When CeYLi4In2 in P4/mmm (on the lattice of CeYAg4In2) is calculated with PBEsol (remark: doubtful), the mean density of states in a window of roughly ±0.2 eV centred on E_F is 1.354 states/eV per atom and the highest spin moment of any atom is 0.871 Bohr magnetons. We ran r²SCAN on Co2IrNi3Ga2 in P-4m2 and found that its mean density of states in a window of roughly ±0.2 eV centred on E_F is 0.550 states/eV per atom, its spin polarisation in the vicinity of the Fermi level is -46.54 %, its highest spin moment of any atom is 1.769 Bohr magnetons and its orbital moment m_orb of the most strongly magnetic element is 0.095 Bohr magnetons. When Ti6Ge2Ta in P-62m is calculated with WC, the mean density of states in a window of roughly ±0.2 eV centred on E_F is 0.908 states/eV per atom. We ran PBEsol on Zr2Co2Ni in Immm and found that its mean density of states in a window of roughly ±0.2 eV centred on E_F is 1.149 states/eV per atom. When Nb4Mo in R-3m is calculated with HSE06, the mean density of states in a window of roughly ±0.2 eV centred on E_F is 0.783 states/eV per atom, the C11 is 217.2 GPa, the C12 is 210.1 GPa, the C13 is 175.0 GPa, the C33 is 244.1 GPa and the C44 is 64.53 GPa. When Hf3NbC2Si2 in P3m1 (uniaxial [1-100] strain of +3%) is calculated with TM, the mean density of states in a window of roughly ±0.2 eV centred on E_F is 0.432 states/eV per atom. When VAl8 in I4/mmm is calculated with PBEsol+SOC, the mean density of states in a window of roughly ±0.2 eV centred on E_F is 0.610 states/eV per atom, the highest spin moment of any atom is 0.710 Bohr magnetons and the maximum on-site orbital magnetic moment (absolute value) is 0.011 Bohr magnetons. When Ga2AlN2P in P3m1 is calculated with HSE06, the mean density of states in a window of roughly ±0.2 eV centred on E_F is 0.033 states/eV per atom. When AlWTiHf2N5 in Imm2 is calculated with r²SCAN, the mean density of states in a window of roughly ±0.2 eV centred on E_F is 0.358 states/eV per atom. When Fe3CoAl4 in P4/mmm (at p = 2 GPa) is calculated with WC, the mean density of states in a window of roughly ±0.2 eV centred on E_F is 0.866 states/eV per atom, the spin polarisation in the vicinity of the Fermi level is -66.70 % and the highest spin moment of any atom is 0.734 Bohr magnetons. When TaMoCo3Cu in R3m is calculated with WC, the mean density of states in a window of roughly ±0.2 eV centred on E_F is 1.634 states/eV per atom, the spin polarisation in the vicinity of the Fermi level is -31.94 % and the highest spin moment of any atom is 1.062 Bohr magnetons. When CsCl-type RhIn in Pm-3m ((110) biaxial strain, ε = +0.5%) is calculated with LDA, the mean density of states in a window of roughly ±0.2 eV centred on E_F is 0.636 states/eV per atom and the ⟨v_F⟩ is 3.659 10⁵ m/s. We ran WC on Y2CoTiO6 in R-3 and found that its mean density of states in a window of roughly ±0.2 eV centred on E_F is 0.594 states/eV per atom, its spin polarisation in the vicinity of the Fermi level is -99.44 % and its highest spin moment of any atom is 2.463 Bohr magnetons. When Hf2O in P-3m1 is calculated with r2SCAN+rVV10, the mean density of states in a window of roughly ±0.2 eV centred on E_F is 0.212 states/eV per atom and the ⟨v_F⟩ is 7.185 10⁵ m/s. We ran r²SCAN on Pd4Zn3Ag2 in Immm and found that its mean density of states in a window of roughly ±0.2 eV centred on E_F is 0.270 states/eV per atom. When KTlZn2Bi2 in P-3m1 is calculated with PBEsol, the mean density of states in a window of roughly ±0.2 eV centred on E_F is 0.082 states/eV per atom. When Lu3ScHfN4 in Cm (strained +1.5% in shear between [010] and [100]) is calculated with r²SCAN, the mean density of states in a window of roughly ±0.2 eV centred on E_F is 0.310 states/eV per atom, the E_strain is 1.091 meV/atom and the shear component of the stress tensor is 1.593 GPa. We ran AM05 on Ca4Pd3Zn in Pmm2 (with the lattice vectors of Ca4Cu3Zn) and found that its mean density of states in a window of roughly ±0.2 eV centred on E_F is 0.467 states/eV per atom. We ran BLYP on Au6ZnGa in Cmmm and found that its mean density of states in a window of roughly ±0.2 eV centred on E_F is 0.290 states/eV per atom. When Ru4NiAl5 in C2/m (uniaxial [010] strain of -1.5%) is calculated with HSE06, the mean density of states in a window of roughly ±0.2 eV centred on E_F is 0.234 states/eV per atom, the E_strain is 3.071 meV/atom and the uniaxial stress σ (positive in tension) is -5.076 GPa. We ran LDA on Fe5Pt3 in P4/mmm and found that its mean density of states in a window of roughly ±0.2 eV centred on E_F is 1.075 states/eV per atom, its spin polarisation in the vicinity of the Fermi level is -46.26 % and its highest spin moment of any atom is 2.708 Bohr magnetons. When Hf3Mo4 in I4/mmm is calculated with r2SCAN-L, the mean density of states in a window of roughly ±0.2 eV centred on E_F is 1.331 states/eV per atom. When Ag2HgSiSe3Te in Cm (+1.5% biaxial strain in (010), no Poisson relaxation) is calculated with LDA, the mean density of states in a window of roughly ±0.2 eV centred on E_F is 0.066 states/eV per atom. We ran HSE06 on NpH2 in Fm-3m (+2.4% biaxial strain in (001), no Poisson relaxation) (remark: not the ground state) and found that its mean density of states in a window of roughly ±0.2 eV centred on E_F is 0.454 states/eV per atom, its spin polarisation in the vicinity of the Fermi level is 54.73 % and its highest spin moment of any atom is 2.995 Bohr magnetons. We ran HSE06 on Ga3AlBSb5 in R3m (+3% biaxial strain in (0001), no Poisson relaxation) and found that its mean density of states in a window of roughly ±0.2 eV centred on E_F is 0.037 states/eV per atom, its E_strain is 20.02 meV/atom and its average in-plane stress (tensile positive) is 3.729 GPa. We ran AM05 on D1a WNi4 ((110) biaxial strain, ε = +3%) and found that its mean density of states in a window of roughly ±0.2 eV centred on E_F is 0.981 states/eV per atom. When TiIrCu4 in F-43m is calculated with OFR2, the mean density of states in a window of roughly ±0.2 eV centred on E_F is 0.790 states/eV per atom. When HgBi2 in P-3m1 is calculated with r²SCAN (remark: doubtful: it relaxed to a cell whose proportions differ from the given one's by over 8%), the mean density of states in a window of roughly ±0.2 eV centred on E_F is 0.247 states/eV per atom and the ⟨v_F⟩ is 6.669 10⁵ m/s. We ran PBEsol on Pd3Zn in Imm2 and found that its mean density of states in a window of roughly ±0.2 eV centred on E_F is 0.540 states/eV per atom and its ⟨v_F⟩ is 5.153 10⁵ m/s. When CaCoNiGa2 in P4_2/mmc is calculated with HSE06, the mean density of states in a window of roughly ±0.2 eV centred on E_F is 0.389 states/eV per atom. When PdGeSe4 in P2/m ((100) biaxial strain, ε = +2%) is calculated with HSE06+D3(BJ), the mean density of states in a window of roughly ±0.2 eV centred on E_F is 0.074 states/eV per atom. We ran PBEsol on ScAgZn2 in Fm-3m and found that its mean density of states in a window of roughly ±0.2 eV centred on E_F is 0.366 states/eV per atom, its ⟨v_F⟩ is 5.934 10⁵ m/s, its G_VRH is 41.37 GPa, its polycrystalline Young's modulus (Hill) is 108.9 GPa, its C11 is 122.5 GPa and its C12 is 87.16 GPa.